{"formula": "α-cristobalite SiO2(101) surface with 4.9 single silanol groups per nm²", "case": "C atom (in C11H13Hf; bonded to 3 H and Hf) of the adsorbed product of the step O-H* + HfCp2Me2 → O-Hf(C5H5)2Me* + CH4, θ = 0.61 nm⁻²", "xc": "PBEsol ΔSCF on r2SCAN+rVV10 geometries", "remark": "its lab check passed, but had no case like this; the product may have lower forms", "BE(C 1s) relative to E_vac of the surface prior to adsorption (single-line experimental calibration) [eV]": 288.94}